According to HSE06, the (001) surface of Ir2Rh (I41/amd) (11.4 Å film) has a DOS near EF (about ±0.2 eV) of 0.888 states/eV per atom.